Computed values

[GGA-PBEsol] (Nd, Ta) co-doped rutile TiO2 with 1 Nd and 1 Ta on Ti sites in 16 formula units, lowest arrangement found, stress-free, space group Cm, the ideal rutile cell's axes a ≤ b (remark: the same calculation in PBEsol on the r2SCAN+rVV10 structure missed its lab check; the rutile cell is partly reconstructed; the rutile cell can't hold a distortion that may lower it): optical dielectric constant along the a axis = 6.86, ε_∞ along b = 6.86, ε_∞ along c = 7.79
[GGA-PBEsol] perovskite phase of KNbO3, (111) film at 0% biaxial strain, space group Cm, pseudocubic axes a ≤ b ≤ c (remark: the same calculation in PBEsol on the r2SCAN+rVV10 structure missed its lab check; functionals give different space groups): optical dielectric constant along the a axis = 5.63, ε_∞ along b = 5.54, ε_∞ along c = 5.54
[PBEsol on r2SCAN+rVV10 geometries] anatase TiO2 with 4 V for Ti and 1 Ti vacancy in 16 formula units, lowest arrangement found, stress-free, space group C2, the ideal anatase cell's axes a ≤ b (remark: this method missed its lab check): optical dielectric constant along the a axis = 6.84, ε_∞ along b = 6.84, ε_∞ along c = 6.26
[GGA-PBEsol] rock-salt MgO with 4 Sc for Mg and 2 Mg vacancies in 16 formula units, lowest arrangement found, stress-free, space group C2/m, pseudocubic axes a ≤ b ≤ c (remark: the same calculation in PBEsol on the r2SCAN+rVV10 structure missed its lab check): optical dielectric constant along the a axis = 3.67, ε_∞ along b = 3.67, ε_∞ along c = 3.68
[GGA-PBEsol] Ruddlesden-Popper Sr4Ti3O10 supercell (2 f.u.) in which Sn replaces 2 of the Ti atoms, lowest arrangement found, stress-free, space group P21/c, the ideal Ruddlesden-Popper cell's axes a ≤ b (remark: the same calculation in PBEsol on the r2SCAN+rVV10 structure missed its lab check; the Ruddlesden-Popper cell can't hold tilts that may lower it; functionals give different space groups): optical dielectric constant along the a axis = 5.10, ε_∞ along b = 5.10, ε_∞ along c = 4.94
[GGA-PBEsol] rocksalt BaO with 4 Ba replaced by Ca in a supercell of 16 formula units, one quasi-random cell, stress-free, space group P1, pseudocubic axes a ≤ b ≤ c (remark: the same calculation in PBEsol on the r2SCAN+rVV10 structure missed its lab check): optical dielectric constant along the a axis = 4.28, ε_∞ along b = 4.30, ε_∞ along c = 4.24
[PBEsol on r2SCAN+rVV10 geometries] anatase-type TiO2 with Ti-site co-doping by 1 Bi and 1 Ta per 16 formula units, lowest arrangement found, stress-free, space group P1, the ideal anatase cell's axes a ≤ b (remark: this method missed its lab check): optical dielectric constant along the a axis = 6.60, ε_∞ along b = 6.71, ε_∞ along c = 6.08
[PBEsol on r2SCAN+rVV10 geometries] Sr-substituted SrZrO3 perovskite (1 Sr replacing Zr, 1 O vacancy, 8-f.u. cell), lowest arrangement found, stress-free, space group P1, pseudocubic axes a ≤ b ≤ c (remark: this method missed its lab check): optical dielectric constant along the a axis = 4.48, ε_∞ along b = 4.48, ε_∞ along c = 4.45